BaCaCuGe₂Si in Fmmm by r2SCAN -> bare plasma frequency ωpl 1.78 eV, rms band velocity at the Fermi level 4.33 ×10⁵ m/s, product of resistivity and mean free path 69.3 ×10⁻¹⁶ Ω m², smallest principal plasma frequency 1.39 eV, maximum Drude plasma frequency 2.04 eV, product of resistivity and electron mean free path along the most favourable axis 53.1 ×10⁻¹⁶ Ω m²
V2CSe2 in P-3m1 by r2SCAN+rVV10 -> imaginary part of the interband dielectric function at 3 eV 15, imaginary part of the interband dielectric function at 5 eV 7.0
Tl₂HgNpI₆ in R3, recoil-free γ-ray resonance absorption by neptunium-237 by r2SCAN -> Np IS vs. NpAl₂ 3 mm/s
Th₂Cu in I4/mcm by r2SCAN -> reflectance (λ = 450 nm) 76 %, reflectance (λ = 550 nm) 77 %, reflectance (λ = 633 nm) 76 %, reflectance (λ = 650 nm) 76 %
C₁₂H₉InO₆ in Pmc2₁ by r2SCAN+rVV10 -> avg. Bader vol. (In) 11.7 Å^3, avg. Bader vol. (H) 4.8 Å^3, avg. Bader vol. (C) 9.6 Å^3, avg. Bader vol. (O) 15.8 Å^3
CsSnSb in P6₃mc by r2SCAN with spin–orbit coupling -> valence-band spin splitting Δv 150 meV, spin splitting ΔCB 37 meV, conduction-band spin-splitting constant α 1.1 eV Å
InAl2CrSe6 in C2/c by r2SCAN -> theoretical direct band gap 1.07 eV
Na₃POS₃ in Cmc2₁ by r2SCAN -> modulus of rigidity 14.7 GPa, tensile modulus 37.8 GPa, Poisson's ratio ν 0.29, density 2.17 g/cm³, B 29.9 GPa, Ranganathan–Ostoja-Starzewski anisotropy index 0.50
UIr2Si2 in I4/mmm by r2SCAN -> bare plasma frequency ωpl 2.52 eV, rms band velocity at the Fermi level 3.28 ×10⁵ m/s, product of resistivity and mean free path 26.9 ×10⁻¹⁶ Ω m², smallest principal plasma frequency 1.54 eV, maximum Drude plasma frequency 2.89 eV, product of resistivity and electron mean free path along the most favourable axis 20.9 ×10⁻¹⁶ Ω m²
MgZrPt2Zn2 in P-3m1 by r2SCAN -> D(EF) with spin-orbit interaction 0.50 per eV per atom, atomization energy per atom with SOC 4.13 eV per atom
YNi₄ZnSn₂ in R3̄m by r2SCAN -> distance between the nearest nickel and zinc atoms 2.38 Å, distance between the nearest nickel and tin atoms 2.48 Å, distance between the nearest yttrium and nickel atoms 2.99 Å
CaIr₆Ge₃Si in P6̄m2 by r2SCAN -> real part of the relative permittivity at 633 nm 2.3, ε″(633 nm) 20